Calculated properties

Calculations on a neutral S-on-Se antisite in Rb4SSe in P4/mmm (48-atom cell) with DFT-HSE06 yield a calculated largest E_g near the Fermi energy of 2.763 eV and a calculated energy separation between the highest filled and lowest empty states of 2.763 eV.
With HISS, we obtain for a (10-10) slab of hexagonal Hf6PtSe2 in #189 (12.8 Å slab) a density of states within about 0.2 eV of the Fermi energy of 0.512 states/eV per atom.
With DFT-r2SCAN, we obtain for Zr4InGeN2 in P-6m2 a density of states within about 0.2 eV of the Fermi energy of 0.420 states/eV per atom.
Calculations on the Cu(Zr) defect (6-fold site) in hexagonal zirconium monoxide (1 in every 18 substituted) with DFT-HSE06 yield a density of states within about 0.4 eV of the Fermi energy of 0.178 states/eV per atom.